First-principles data

When Cs2P3 (Fmmm) is calculated with r2SCAN, the ρ is 3.28 g cm⁻³, the decomposition energy (negative if stable) is -65 meV atom⁻¹ and the cohesive energy per atom is 2.92 eV per atom.

We ran r2SCAN on half-Heusler ScPdBi and found that its ρ is 8.84 g cm⁻³, its decomposition energy (negative if stable) is -143 meV atom⁻¹ and its cohesive energy per atom is 4.38 eV per atom.

We ran r2SCAN+U on Bi2NiO6 (No. 162) and found that its ρ is 8.41 g cm⁻³ and its decomposition energy (negative if stable) is 144 meV atom⁻¹.

We ran r2SCAN+rVV10 on PbLa2Br2 (No. 166) (nonmagnetic calculation) and found that its ρ is 5.46 g cm⁻³ and its cohesive energy per atom is 4.47 eV per atom.